Simulation summary

According to r²SCAN, Ru₅CoV₄ in P4/mmm has a site-resolved magnetic moment (Co) of 2.19 μ_B.
According to r²SCAN, Pd₂HgKF₈ in P-1 has a 2p orbital population per F atom (occupied states) of 5.6 and an occupied F 2p band center relative to the Fermi level of -4.01 eV.
According to r²SCAN, Zn₃IrSc₃Ge₂ in P-62m has a density of states at the Fermi energy of 0.47 per eV per atom.
At the r²SCAN level, Ca₂TeO₅ in C2/c shows a bulk elastic modulus of 120 GPa.
At the r2SCAN+U+rVV10 shifted to the HSE06 gap level, CrInSbF₆ in P1 shows a refractive index extrapolated to infinite wavelength of 1.81, a high-frequency dielectric constant of 3.26, a RI at 589 nm of 1.86, a birefringence in the long-wavelength limit of 0.102, a birefringence at 589 nm of 0.132 and an Abbe number V_d of 19.
According to r2SCAN+rVV10, La₆GeAs₃S₂ in C2/m has a principal EFG component V_zz at the S site of 0.61 ×10²¹ V/m², an asymmetry parameter of the electric field gradient at S of 0.66, a magnitude of C_Q(S) of 1.02 MHz and a highest-frequency S NQR line of 0.546 MHz.
When Ti2Ca3O7 (Cmc21) is measured, the refractive index is 2.22 (at 589 nm, greatest principal value). At the r2SCAN shifted to the HSE06 gap level, Ti₂Ca₃O₇ in Pbcn shows a refractive index extrapolated to infinite wavelength of 2.10, a high-frequency dielectric constant of 4.41, a RI at 589 nm of 2.16, a birefringence in the long-wavelength limit of 0.044, a birefringence at 589 nm of 0.048 and an Abbe number V_d of 24.
At the r²SCAN level, In₂Au₅Cu in Pbam shows a Cu 3d projected DOS at the Fermi level (states/eV per Cu atom) of 0.10, an Au 5d projected DOS at the Fermi level (states/eV per Au atom) of 0.081, an In 5s projected DOS at the Fermi level (states/eV per In atom) of 0.11 and an In 5p projected DOS at the Fermi level (states/eV per In atom) of 0.37.